Simulation summary

Task: estimate the ωB97M-V with measured sublimation enthalpies and rev-vdW-DF2's formation energy of the solid result for the reaction Al(CH3)3(g) + RuO4(g) → RuAl(s) + 3 CO(g) + 9/2 H2(g) + 1/2 O2(g) (remark: this method missed its lab check).
Answer: reaction enthalpy at 298 K -3.49 eV

Q: What does CCSD(T) with measured sublimation enthalpies and rev-vdW-DF2's formation energy of the solid give for the reaction Ti(C6H6)2(g) + SiH4(g) → TiSi(s) + 2 C6H6(g) + 2 H2(g)?
A: The reaction enthalpy at 298 K is -1.63 eV.

Q: What does ωB97M(2) with measured sublimation enthalpies and rev-vdW-DF2's formation energy of the solid give for the reaction 5 Ti(CH3)Cl3(g) + 18 SiH3N(CH3)2(g) → Ti5Si3(s) + 18 CH3NCH2(g) + 15 SiH3Cl(g) + 11 H2(g) + 5 CH4(g) (remark: the same calculation in ωB97M-V missed its lab check)?
A: The reaction enthalpy at 298 K is 19.52 eV.

Q: What does ωB97M(2) with measured sublimation enthalpies and rev-vdW-DF2's formation energy of the solid give for the reaction Al(CH3CH(CH2)CH3)3(g) + 1/2 [Cu(iPr-amd)]2(g) → CuAl(s) + HiPr-amd(g) + 3 CH3C(CH2)CH3(g) + H2(g) (HiPr-amd: N,N'-diisopropylacetamidine, iPr-amd: N,N'-diisopropylacetamidinate) (remark: the same calculation in ωB97M-V missed its lab check)?
A: The reaction enthalpy at 298 K is 1.40 eV.